Calculated properties

r2SCAN run on tetragonal NaBaMn4As4 (P4/mmm), elements: metals finished: energy of the cheapest swap of two unlike atoms = 0.04 eV
r2SCAN run on tetragonal KLaTiO4 (P4/nmm) finished: shear modulus = 49 GPa, Young's modulus = 127 GPa
r2SCAN run on (01-15) rhombohedral CsTe2O6 surface (R-3m) (remark: may be polar) finished: surface energy = 0.73 J/m²
r2SCAN run on Hf2AlC MAX phase (P6_3/mmc) finished: density = 9.94 g/cm³, energy above competing phases = 24 meV/atom, cohesive energy = 6.75 eV/atom, states at Fermi level = 0.27 per eV per atom [measured: density 9.94 g/cm³ (theoretical density from lattice parameters)]